Simulation summary

| compound | symmetry | method | result |
|---|---|---|---|
| Mo3(PO4)4 | No. 14 | r2SCAN+U | magnetic moment per atom 0.3 μB/atom |
| Y3PdPt2 | No. 65 | DFT (r2SCAN) | absorption cross section per unit volume of a small sphere in water from 400 to 700 nm 31 μm²/μm³; absorption cross section per unit volume of a small sphere in water from 700 to 1350 nm 8.1 μm²/μm³ |